Compound, Symmetry, Functional, Result, expt.
Tc2Nb2Cu3O12, "Pn-3, No. 201", r²SCAN+U, density 6.06 g/cm^3, -
WTi2O7, "P21, No. 4", r²SCAN+rVV10, density 5.99 g/cm^3; decomposition energy (negative if stable) 18 meV per atom; cohesive energy (E_coh) 6.76 eV/atom, -
Os2Si, "C2/m, No. 12", r²SCAN, density 16.58 g/cm^3; cohesive energy (E_coh) 7.00 eV/atom; DOS at E_F 0.614 per eV per atom, -
CuBiBaF7, "P-1, No. 2", r²SCAN, density 6.03 g/cm^3; cohesive energy (E_coh) 4.28 eV/atom, -
Ir2TiBa4O12, "P63mc, No. 186", r²SCAN, density 7.39 g/cm^3; decomposition energy (negative if stable) 8 meV per atom; cohesive energy (E_coh) 5.52 eV/atom, -
MgCuO2, "C2/m, No. 12", r²SCAN, density 5.10 g/cm^3; decomposition energy (negative if stable) 50 meV per atom; cohesive energy (E_coh) 4.64 eV/atom, -
NiCo6Cr3H10, "C2/m, No. 12", r²SCAN, density 6.94 g/cm^3; decomposition energy (negative if stable) 97 meV per atom; cohesive energy (E_coh) 3.25 eV/atom; DOS at E_F 0.36 per eV per atom, -
SrRu2SiBi2, "P-1, No. 2", r²SCAN, density 8.10 g/cm^3; decomposition energy (negative if stable) 95 meV per atom; cohesive energy (E_coh) 4.42 eV/atom; DOS at E_F 0.46 per eV per atom, -
GaSc3O4, "P3, No. 143", r²SCAN, density 3.92 g/cm^3; decomposition energy (negative if stable) 197 meV per atom; cohesive energy (E_coh) 6.39 eV/atom; DOS at E_F 0.13 per eV per atom, -
AlAg5S4, "P-421c, No. 114", r²SCAN+rVV10, density 5.93 g/cm^3; decomposition energy (negative if stable) 57 meV per atom; cohesive energy (E_coh) 3.56 eV/atom, -
VCoN2, "Pna21, No. 33", r²SCAN, density 5.34 g/cm^3; cohesive energy (E_coh) 5.28 eV/atom; DOS at E_F 0.258 per eV per atom, -
CoFe14Ge, "Cmmm, No. 65", r²SCAN, density 8.04 g/cm^3; decomposition energy (negative if stable) 14 meV per atom; cohesive energy (E_coh) 4.67 eV/atom; DOS at E_F 0.49 per eV per atom, -
NiAs-type NiTe, P63/mmc, r²SCAN, density 8.47 g/cm^3; decomposition energy (negative if stable) 47 meV per atom; cohesive energy (E_coh) 3.61 eV/atom; DOS at E_F 0.66 per eV per atom, "density 8.08 g/cm³ (NiAs type, powder, pycnometry), cohesive energy 660 kJ/mol, or 3.42 eV per atom (heats of formation)"
Co3HfB2, "P6/mmm, No. 191", r²SCAN, density 10.41 g/cm^3; cohesive energy (E_coh) 5.98 eV/atom; DOS at E_F 0.327 per eV per atom, -
TiNbMn4, P63mc, PBEsol, density 8.02 g/cm^3; decomposition energy (negative if stable) -1 meV per atom; DOS at E_F 1.64 per eV per atom, -
Cr2Si, "P-3m1, No. 164", r²SCAN, density 6.10 g/cm^3; decomposition energy (negative if stable) 86 meV per atom; cohesive energy (E_coh) 3.99 eV/atom; DOS at E_F 0.47 per eV per atom, -